{"formula": "AcHLiSb", "sg": "P3m1, No. 156", "case": "Va_Ac^{0}, 32-atom supercell, elemental reference states", "xc": "r2SCAN+D4", "ΔEf [eV]": 7.45}
{"formula": "NbW", "sg": "P4/nmm, No. 129", "case": "Va_W^{0}, 32-atom cell, W-rich growth conditions", "xc": "MACE-MPA-0 (machine-learned potential)", "ΔEf [eV]": 3.50}
{"formula": "Hg2Zn3Se2Te3", "sg": "Cm", "case": "neutral O interstitial, 30-atom cell, from the pure elements", "xc": "SevenNet-0 (machine-learned potential)", "ΔEf [eV]": -0.31}
{"formula": "Ga3NiSn2Y3", "sg": "P31m, No. 157", "case": "Y_Ga^{0}, 27-atom supercell, elemental reference states", "xc": "r²SCAN", "ΔEf [eV]": 0.54}
{"formula": "Co5Ge", "sg": "Cmmm", "case": "neutral Co vacancy (site 1 of 3), 36-atom cell, Co-rich", "xc": "r2SCAN+rVV10", "remark": "doubtful: it includes the strain energy of another functional's geometry", "ΔEf [eV]": 0.90}
{"formula": "AuSb3Sn4", "sg": "Pmn2_1, No. 31", "case": "Sn_Au^{0}, 32-atom supercell, elemental reference states", "xc": "PET-OMat-S (machine-learned potential)", "ΔEf [eV]": 0.88}
{"formula": "Al12MoTiW2", "sg": "Pmm2, No. 25", "case": "Va_Al^{0} (site 1 of 8), 32-atom supercell, elemental reference states", "xc": "PBEsol", "ΔEf [eV]": 0.58}
{"formula": "AsCaMg2Sb", "sg": "P3m1, No. 156", "case": "Va_Mg^{0} (7-fold site), 45-atom supercell, elemental reference states", "xc": "SevenNet-0 (machine-learned potential)", "ΔEf [eV]": 1.37}
{"formula": "AgCa3S8Y3", "sg": "R-3m, No. 166", "case": "Va_Y^{0}, 30-atom supercell, elemental reference states", "xc": "r2SCAN+rVV10", "ΔEf [eV]": 6.44}
{"formula": "Nb4GaTe6Se2", "sg": "Imm2", "case": "neutral Te-on-Nb antisite (next to 3 Nb, 1 Se and 5 Te), 26-atom cell, from the pure elements", "xc": "PBEsol", "ΔEf [eV]": 2.55}
{"formula": "ordered GaTe0.375Se0.125S0.5", "sg": "P1, No. 1", "case": "Ga_i^{0}, 32-atom supercell, elemental reference states", "xc": "HSE06+D3(BJ)", "remark": "doubtful: it includes the strain energy of another functional's geometry", "ΔEf [eV]": 1.66}
{"formula": "Ca4O11Ti4", "sg": "Pm, No. 6", "case": "Va_Ti^{0} (5-fold site), 38-atom supercell, elemental reference states", "xc": "r²SCAN", "remark": "doubtful: it includes the strain energy of another functional's geometry", "ΔEf [eV]": 3.76}
{"formula": "Bi2CoTi4", "sg": "C2/c, No. 15", "case": "Va_Co^{0}, 28-atom supercell, elemental reference states", "xc": "PET-OMat-S (machine-learned potential)", "ΔEf [eV]": 3.04}
{"formula": "Co7Ni2", "sg": "P-31m, No. 162", "case": "Va_Co^{0} (next to 6 Co and 6 Ni), 27-atom cell, Ni-rich growth conditions", "xc": "PET-OMat-S (machine-learned potential)", "ΔEf [eV]": 1.75}
{"formula": "Ag4PdSr", "sg": "F-43m, No. 216", "case": "Ag_Pd^{0}, 24-atom supercell, elemental reference states", "xc": "SCAN+rVV10", "remark": "doubtful: it includes the strain energy of another functional's geometry", "ΔEf [eV]": -0.06}
{"formula": "AgAuPd2Sn4", "sg": "P-3m1, No. 164", "case": "C_i^{0}, 32-atom supercell, elemental reference states", "xc": "BEEF-vdW", "remark": "doubtful: it includes the strain energy of another functional's geometry", "ΔEf [eV]": 3.85}
{"formula": "PdSrTe", "sg": "P6_3/mmc, No. 194", "case": "Pd_Te^{0}, 24-atom supercell, elemental reference states", "xc": "r2SCAN+SOC", "remark": "doubtful: it includes the strain energy of another functional's geometry", "ΔEf [eV]": 2.71}
{"formula": "AuPd6Sn12", "sg": "R-3, No. 148", "case": "Va_Sn^{0} (4-fold site), 38-atom supercell, elemental reference states", "xc": "HSE06", "remark": "doubtful: it includes the strain energy of another functional's geometry", "ΔEf [eV]": 1.07}
{"formula": "Al2SnO5", "sg": "Cmcm", "case": "neutral Al vacancy, 48-atom cell, from the pure elements", "xc": "HSE06", "ΔEf [eV]": 12.93}
{"formula": "Al4CoFe2", "sg": "I4/mmm, No. 139", "case": "Al_i^{0}, 28-atom supercell, elemental reference states", "xc": "N12", "remark": "doubtful: it includes the strain energy of another functional's geometry", "ΔEf [eV]": -1.54}
{"formula": "ordered Sn0.0625Ge0.5625Si0.375", "sg": "R3m, No. 160", "case": "Va_Ge^{0} (site 5 of 9), 48-atom supercell, elemental reference states", "xc": "HSE06", "remark": "doubtful: it includes the strain energy of another functional's geometry", "ΔEf [eV]": 3.29}
{"formula": "Sr5Ag3", "sg": "Fmmm", "case": "neutral Sr interstitial, 32-atom cell, Sr-rich", "xc": "r²SCAN", "ΔEf [eV]": 1.59}
{"formula": "Ba3Ge2Te6", "sg": "I4/mmm, No. 139", "case": "Va_Te^{0} (6-fold site), 33-atom supercell, elemental reference states", "xc": "PBEsol", "ΔEf [eV]": 0.55}
{"formula": "LaMg2Si2", "sg": "P4/mmm, No. 123", "case": "Va_Si^{0}, 40-atom supercell, elemental reference states", "xc": "r2SCAN+SOC", "remark": "doubtful: it includes the strain energy of another functional's geometry", "ΔEf [eV]": 1.39}
{"formula": "CuGe4Ni3Y2", "sg": "P-4m2, No. 115", "case": "Va_Ge^{0} (site 2 of 3), 30-atom supercell, elemental reference states", "xc": "r2SCAN+rVV10", "ΔEf [eV]": 1.84}
{"formula": "AuNi2Sc", "sg": "P4/mmm, No. 123", "case": "Va_Sc^{0}, 32-atom supercell, elemental reference states", "xc": "vdW-DF", "remark": "doubtful: it includes the strain energy of another functional's geometry", "ΔEf [eV]": 2.71}
{"formula": "Co2PtNi2Al5", "sg": "P4mm", "case": "neutral Al vacancy (next to 8 Co), 40-atom cell, from the pure elements", "xc": "mBEEF", "remark": "doubtful: it includes the strain energy of another functional's geometry", "ΔEf [eV]": 3.55}
{"formula": "MnFe4Co", "sg": "P3m1", "case": "neutral Mn-on-Co antisite, 54-atom cell, from the pure elements", "xc": "MS-PBEl", "remark": "doubtful: it includes the strain energy of another functional's geometry", "ΔEf [eV]": -0.26}
{"formula": "ordered Mg0.375Cd0.375Zn0.25O", "sg": "C2/m, No. 12", "case": "Cd_Zn^{0}, 32-atom supercell, elemental reference states", "xc": "SevenNet-0 (machine-learned potential)", "ΔEf [eV]": 0.88}
{"formula": "Cu4NbPd", "sg": "F-43m, No. 216", "case": "Va_Nb^{0}, 24-atom supercell, elemental reference states", "xc": "r²SCAN", "ΔEf [eV]": 1.83}
{"formula": "AuBaIn3", "sg": "I4mm, No. 107", "case": "Au_In^{0} (5-fold site), 25-atom supercell, elemental reference states", "xc": "r²SCAN", "ΔEf [eV]": -0.09}
{"formula": "ordered Sc0.375In0.375Al0.25N", "sg": "P3m1, No. 156", "case": "Va_Sc^{0}, 32-atom supercell, elemental reference states", "xc": "r²SCAN", "ΔEf [eV]": 9.62}